First-principles data

FGaO (space group Cmmm) by HSE => formation energy -2.26 eV/atom
Rh₄Sb₃Te₅ (space group R3) by r²SCAN => net magnetic moment μ 0.00 μB/atom